DFT results

rhombohedral Sb2Se2Te in R-3m, rhombohedral, Ru-for-Sb substitution, 1 of 14 replaced
functional: GGA-PBEsol
remark: doubtful: it includes the strain energy of another functional's geometry
substitution energy: 0.80 eV

tetragonal Ta2Nb2Mn in I4/mmm, tetragonal
functional: vdW-DF-cx
remark: doubtful: it includes the strain energy of another functional's geometry
formation energy: -0.07 eV/atom

La4SSe5 in Immm, neutral Se vacancy (site 1 of 2), 30-atom cell, from the pure elements
functional: r²SCAN
formation energy: 4.21 eV

trigonal NiCuSn2 in P-3m1, trigonal, (11-20)-oriented surface, 8.0 Å thick
functional: r²SCAN+rVV10
work function: 4.68 eV

Sc3PtZn3Si2 in P-62m, (10-10) surface, 11.3 Å film
functional: r²SCAN+SOC
work function: 3.34 eV

tetragonal HfAgGe2 in P4/nmm, tetragonal
functional: HSE
remark: doubtful: it includes the strain energy of another functional's geometry
formation energy: -0.31 eV/atom

Mg5Ni in P-62m, Pt substituting for Ni, 1 in 6
functional: LAK
remark: doubtful: it includes the strain energy of another functional's geometry
substitution energy: -2.29 eV

cubic K2NaCoN6O12 in Fm-3, cubic, neutral antisite Co on the N sublattice, 44-atom supercell
functional: PBEsol+SOC
net spin moment of the cell: 1.998 μB
largest spin moment on one atom: 1.335 μB
largest orbital moment on one atom, in size: 0.006 μB

triclinic Sc2SbAsO8 in P-1, triclinic
functional: GGA-PBEsol
hole mass (harmonic mean over directions): 1.970 m_e
median energy of the optical transitions: 7.924 eV
energy of mixing from ScSbO4 and ScAsO4 in the P21/c structure: 7.123 meV/atom

tetragonal NaMg2AlSe4 in I-42m, tetragonal, (100)-oriented surface, 6.3 Å thick
functional: HSE
electron affinity: 3.55 eV

hexagonal GdCuGe in P63/mmc, hexagonal
functional: PET-OMat-S (machine-learned potential)
shear modulus (Hill average): 51.39 GPa
Young's modulus (Hill average): 127.2 GPa
elastic constant C11: 176.2 GPa
elastic constant C12: 51.13 GPa
elastic constant C13: 53.27 GPa
elastic constant C33: 92.14 GPa

orthorhombic ordered Mg0.5Zn0.5Pb3S3Se in Imm2, orthorhombic
functional: HSE
volume: 25.1 Å³/atom